{"compound": "amorphous phase of In-Ga-Zn-O with 1:2:1 cation stoichiometry", "system": "Zn atom (bonded to 5 O; to 4 O without the defect; 3.97 Å from the defect) at an O vacancy (charge 0; the missing O was bonded to 1 In, 1 Ga and 1 Zn; nearest metals Ga at 1.6 Å, Zn at 1.8 Å, In at 2.5 Å, Zn at 3.2 Å and Ga at 3.3 Å)", "method": "HSE06 on r²SCAN geometries", "remark": "such values missed their lab check; a learned potential made the glass", "C_Q(⁶⁷Zn) [MHz]": -21.4}
{"compound": "α-cristobalite SiO₂(101) surface with 4.9 single silanol groups per nm²", "system": "band of the Si-O stretch of OH bonded to Si (mixed with the bend of OH bonded to Si; motion of the slab's own bonds; the lower in wavenumber of 2 such; 3 modes per cell) at the reacting site before the step Sn-O-H* + HfCl4 → Sn-O-HfCl3* + HCl (earlier: SnCl4 binds at O-H and loses Cl as HCl, then H2O replaces the grafted group's Cl with OH, releasing HCl (three times)), 1.6 nm² cell", "method": "r²SCAN+rVV10", "remark": "such values missed their lab check in r2SCAN+rVV10", "intensity-weighted centroid of the harmonic frequencies [cm^-1]": 911, "harmonic vibrational frequency upon H-to-D isotopic substitution [cm^-1]": 834}
{"compound": "clean (100) surface of TiN", "system": "one impact of a neutral 50 eV Ar atom, incident along the normal, aimed at a point 0.1 Å from the highest Ti atom, on a line that passes 0.10 Å from Ti 0.2 Å below the top and 0.10 Å from N 2.2 Å below the top, slab at 0 K", "method": "r²SCAN+rVV10 on r²SCAN geometries", "remark": "not checked against measurements; one trajectory, not a mean", "energy of the relaxed post-impact slab and all outgoing species at rest, relative to the initial slab plus the isolated projectile [eV]": 11.99}
{"compound": "(-111) surface of monoclinic HfO₂, hydroxylated with 2.3 terminal and 2.3 bridging OH per nm²", "system": "reaction O-H* + TiF4 → O-TiF3* + HF (first ligand exchange), 1.31 nm² cell", "method": "r²SCAN+rVV10", "E_HOMO (slab, vs. vacuum, before reaction) [eV]": -7.02, "energy of the slab's lowest unoccupied state relative to the vacuum level before reaction [eV]": -2.18, "surface-normal dipole of the simulation cell at the TS minus that of the surface before reaction (positive outwards) [e Å]": -0.47}
{"compound": "amorphous phase of In-Ga-Zn-O with 1:4:1 cation stoichiometry", "system": "Ga atom (bonded to 4 O and 1 H; to 4 O without the defect; 1.75 Å from the defect) at interstitial H (charge -1; as H on metal; nearest metals Ga at 1.7 Å, Ga at 1.8 Å, Ga at 2.7 Å, Ga at 2.9 Å and Zn at 3.2 Å)", "method": "r2SCAN", "remark": "not checked against measurements; a learned potential made the glass; usually not the lowest form at this charge; without the cell's charged background, about 0.2 eV higher per unit of positive charge; with the core hole its sign may differ", "initial-state ΔBE(Ga 1s) vs. the Ga mean in the defect-free film [eV]": -0.27, "initial-state Ga 1s core-level binding energy shift relative to the same atom in the defect-free structure [eV]": -0.30}
{"compound": "4H-carborundum", "system": "phosphorus–carbon complex (P_C–Cᵢ), on the quasi-cubic site of C, net spin 0 μB at charge +3 and 1 μB at charge +2, in a metastable form at charge +3", "method": "DD-r²SCAN + one-dimensional multiphonon theory with HSE06 coupling", "remark": "it has rearranged away from the named sites; the pair isn't bound at some charges; the carrier changes its orbital on the way; one vibration describes it poorly; the repulsion is overstated; such values missed their lab check badly, and real capture can be far faster", "direct nonradiative multiphonon hole capture cross section at T = 300 K, initial charge state +2 [cm²]": 3e-20}
{"compound": "a-In-Ga-O (cation ratio In:Ga = 2:1)", "system": "In atom (bonded to 7 O; 3.79 Å from the defect) at an O vacancy holding two H (charge 0; as two H on metals; the missing O was bonded to 2 In and 2 Ga; nearest metals In at 1.9 Å, Ga at 2.1 Å, In at 2.1 Å, Ga at 2.9 Å and Ga at 3.4 Å)", "method": "r2SCAN", "remark": "not checked against measurements; a learned potential made the glass; includes a lasting rearrangement of the glass; with the core hole its sign may differ", "initial-state ΔBE(In 1s) vs. the In mean in the defect-free film [eV]": -0.07, "initial-state In 1s core-level binding energy shift relative to the same atom in the defect-free structure [eV]": 0.09}
{"compound": "θ-tantalum(III) nitride", "space_group": "P-6m2", "system": "migration of the P_N–Vac_N pair, path: the lowest for long-range travel within one plane", "method": "PBEsol", "remark": "a doubtful electronic state; not checked against measurements", "migration energy barrier [eV]": 4.53}
{"compound": "additional titanium atom in the amorphous HfSiO₄ matrix", "system": "charge +1, Fermi level at mid-gap, mean over cells' lowest sites", "method": "r2SCAN", "remark": "not checked against measurements; a learned potential made the glass; charge or spin leaves the guest in some cells", "solution energy referenced to bulk Ti [eV]": -0.46, "E_sol vs. isolated Ti atom [eV]": -5.10}
{"compound": "water-solvated [Ce(C₂H₅O₇P₂)(OH)(H₂O)₄] complex", "system": "dodecahedral, singlet, ligand bound by 3 phosphoryl O, protonated at alcohol O and phosphoryl O; ligand, in any protonation state: 1-hydroxyethane-1,1-diphosphonate", "method": "ωB97M-V/SMD//B3LYP-D4 with no outer waters", "HOMO energy [eV]": -9.496, "LUMO energy level (E_LUMO, potentially a diffuse state) [eV]": -1.501, "continuum solvation energy [kJ/mol]": -360.3, "molecular dipole moment [D]": 28.10}
{"compound": "the aqueous cleavage of the Si-N bond of Si(NHSiH3)2(OH)-NHSiH3 (a cluster model of silicon nitride) by acid hydrolysis with H3O⁺", "system": "3 further explicit waters, etchant at 1 mol/L, an alternative to the lowest path found, associative path", "method": "r²SCAN-D4/SMD//B3LYP-D4", "remark": "this method missed its lab check; ωB97M-V's Si-N barriers are far below those from measured etch rates", "ΔG‡ at 25 °C (maximum rise in G from the reactants or any prior minimum) [kJ/mol]": 54.8}
{"compound": "perovskite SrZrO₃ with 1 Sc and 1 Ta both substituting for Zr per 8 formula units", "system": "lowest arrangement found, stress-free, space group P-1, pseudocubic axes a ≤ b ≤ c", "method": "PBEsol", "remark": "not checked against measurements", "unit cell parameter a [Å]": 4.068, "cell parameter along the b axis [Å]": 4.073, "c lattice parameter [Å]": 4.075, "formula unit volume V_fu [Å³]": 67.51, "average bond angle at the anions bridging octahedra [deg]": 156.2, "maximum deviation of the cell angles from 90° [deg]": 0.5}
{"compound": "CH₂C(C)O on η2-CuAl(001) with mixed Al/Cu termination (cell axes ordered b < c < a)", "method": "rev-vdW-DF2", "remark": "this method missed its lab check", "formation energy relative to CH₄(g), H₂O(g) and H₂(g) [eV]": 2.91}
{"compound": "cubic SrTiO₃ (Pm-3m) with a 3.7% Zr fraction on the Ti sublattice (6.2×10²⁰ cm⁻³)", "system": "periodic array of neutral dopants, at the undoped r2SCAN lattice, no spin-orbit coupling", "method": "LAK on r²SCAN geometries", "remark": "the same calculation in HSE06 missed its lab check; forms that distort the whole host were lower", "theoretical doping-induced band gap change between the host-like band edges [eV]": 0.037}
{"compound": "substitution of NH₃ for H₂O in aqueous [Ba(H₂O)₉]²⁺ to form [Ba(NH₃)(H₂O)₈]²⁺", "method": "PBE0-D3(BJ)/SMD//B3LYP-D4 with 12 explicit outer waters", "remark": "the same calculation in ωB97M-V/SMD missed its lab check; the method's mean absolute error on like measurements is 3.3 log units", "binding constant expressed as log10 K at 25 °C": 2.5}
{"compound": "RuH₂(PF₃)₄(ads) → RuH(PF₃)₄(ads) + H(ads) on Ru(0001) at a CO precoverage of 5.7 nm⁻²", "system": "1.59 nm² cell", "method": "harmonic transition-state theory on rev-vdW-DF2", "remark": "this method missed its lab check on clean surfaces' barriers; it may split as it lands; may be too fast, as any rise to the separated fragments isn't counted", "decadic logarithm of the forward rate coefficient in s⁻¹ at 200 °C": 11.7, "decadic logarithm of the forward rate coefficient in s⁻¹ at 300 °C": 11.9, "decadic logarithm of the forward rate coefficient in s⁻¹ at 400 °C": 12.1}
{"compound": "amorphous Ta₂O₅ surface bearing 4.7 OH groups per nm²", "system": "reaction O-H* + O-Ti(OiPr)3* → (O)2Ti(OiPr)2* + iPrOH (later ligand exchange; following O-H* + Ti(OiPr)4 → O-Ti(OiPr)3* + iPrOH; the grafted Ti is bonded to two O and one OH of the surface), 1.27 nm² cell", "method": "transition-state theory on RPBE//r²SCAN+rVV10", "remark": "r2SCAN+rVV10 missed its lab check on barriers; one patch of a glass that a learned potential made; the products lie above the transition state", "decadic logarithm of the kinetic constant in 1/s from the starting configuration of the reaction path at 100 °C": 10.0, "decadic logarithm of the kinetic constant in 1/s from the starting configuration of the reaction path at 200 °C": 10.5, "decadic logarithm of the kinetic constant in 1/s from the starting configuration of the reaction path at 300 °C": 10.9, "decadic logarithm of the kinetic constant in 1/s from the starting configuration of the reaction path at 400 °C": 11.1}
{"compound": "aqueous oxidation of the Si-Ge bond of Si(OH)-Ge at a corner of a ten-atom cage cut from silicon and capped with H, as on a (111) face, with Si elsewhere (a cluster model of SiGe) by peracetic acid", "system": "3 further explicit waters, etchant at 1 mol/L, multistep oxidation", "method": "ωB97M-V/C-PCM//B3LYP-D4", "remark": "this method missed its lab check; the change with temperature is unreliable; ωB97M-V's barriers for Ge and SiGe are far above those from measured etch rates", "log10 of the reaction rate per bond in 1/s from the Eyring equation at 80 °C with 1 M etchant": -2.9}
{"compound": "OH⁻ attack on a SiH₂(GeH₃)-GeH₃ cluster representing SiGe with Si–Ge bond rupture in aqueous medium", "system": "no further explicit waters, etchant at 1 mol/L, associative path", "method": "r²SCAN-D4/SMD//B3LYP-D4", "remark": "this method missed its lab check; with so few waters the separated reactants lie too high, so the etchant seems too reactive", "product-complex free energy at 25 °C, referenced to the free reactants [kJ/mol]": -80.3}
{"compound": "a single Bi adatom on Cu(100)", "method": "transition-state theory on r²SCAN+rVV10", "remark": "this method missed its lab check on barriers; the prefactor is assumed, and may be tenfold off", "rate constant k_ex(25 °C) per path for exchange with a surface atom [s⁻¹]": 3.6e-06, "rate constant k_ex(100 °C) per path for exchange with a surface atom [s⁻¹]": 0.013, "rate constant k_ex(250 °C) per path for exchange with a surface atom [s⁻¹]": 140, "rate constant k_ex(400 °C) per path for exchange with a surface atom [s⁻¹]": 25000}
{"compound": "the gas-phase oxidative addition NbHCp2 + SiH2Cl2 → NbH(SiH2Cl)Cp2Cl", "method": "ωB97M-V//ωB97X-D3(BJ)", "remark": "this method missed its lab check on transition metals' reaction enthalpies; an atom bridges the metal and another atom in the product", "ΔH_rxn at 298 K [kJ/mol]": -121.7, "free enthalpy of reaction Δ_rG at 100 °C and 1 bar [kJ/mol]": -44.2, "free enthalpy of reaction Δ_rG at 200 °C and 1 bar [kJ/mol]": -23.4, "free enthalpy of reaction Δ_rG at 300 °C and 1 bar [kJ/mol]": -2.6, "free enthalpy of reaction Δ_rG at 400 °C and 1 bar [kJ/mol]": 18.0}
{"compound": "ReCl₅ + CH₃ → ReCl₄ + CH₃Cl (abstraction, gas phase)", "method": "transition-state theory with Eckart tunneling on CCSD(T)//ωB97X-D3(BJ)", "remark": "not checked against measurements; strong spin-orbit coupling is left out; its basis overbinds saddles with such heavy atoms, so the barrier is probably too low", "log10 of the bimolecular rate constant in cm³/(molecule·s) at 100 °C (high-pressure limit)": -13.8, "log10 of the bimolecular rate constant in cm³/(molecule·s) at 200 °C (high-pressure limit)": -13.4, "log10 of the bimolecular rate constant in cm³/(molecule·s) at 300 °C (high-pressure limit)": -13.1, "log10 of the bimolecular rate constant in cm³/(molecule·s) at 400 °C (high-pressure limit)": -12.9}
{"compound": "atomic H adsorbed on Al-terminated RuAl(100) precovered with 2.5 (EtCp) per nm²", "system": "1.61 nm² cell", "method": "r²SCAN+rVV10//rev-vdW-DF2", "remark": "the same calculation in rev-vdW-DF2 missed its lab check on clean surfaces; the layer rearranges into a higher form than its reference, and a lower one may exist; the search may have missed a lower arrangement of the layer; the clean surface was searched harder than the layer; the clean surface's cell may differ in width", "ΔΔE_ads vs. clean surface (positive = weaker binding) [eV]": 0.45}
{"compound": "c-elemental silicon", "system": "boron–platinum complex (B_Si–Pt_Si), net spin 1 μB at charge 0 and 0 μB at charge -1", "method": "HSE06", "remark": "such values missed their lab check", "E(q = 0, R_eq of q = -1) − E(q = 0, R_eq of q = 0) [eV]": 0.09, "Huang–Rhys S of the final charge state 0 after a vertical transition at the geometry of charge state -1": 3.9, "effective vibrational energy ħΩ of the charge 0 state along the 0/-1 configuration coordinate [meV]": 23, "E(q = -1, R_eq of q = 0) − E(q = -1, R_eq of q = -1) [eV]": 0.10, "Huang–Rhys S of the final charge state -1 after a vertical transition at the geometry of charge state 0": 4.0, "effective vibrational energy ħΩ of the charge -1 state along the 0/-1 configuration coordinate [meV]": 24}